[ωB97X-D3(BJ)] gaseous Ir(PF3)4⁺, singlet, cation of: tetrakis(trifluorophosphine)iridium: central atom–ligand distance d(Ir–P) = 2.256 Å, smallest angle between two Ir–P bonds at the same Ir atom = 90 degrees, widest P–Ir–P angle = 170 degrees